Formula	Space group	Theory	Calculated band gap [eV]
InGa$_2$BSb$_4$	R3m, #160	HISS	0.00